calcium iron nitride (Ca6FeN5) (space group P6_3/mcm), neutral N self-interstitial, 24-site supercell, all Δμ = 0 relative to the elemental phases by PET-OMat-S (machine-learned potential) => energy of formation -0.03 eV
ordered Mg0.5Cd0.5S (space group Cm) by DFT-PBEsol => V/N 23.6 Å³ per atom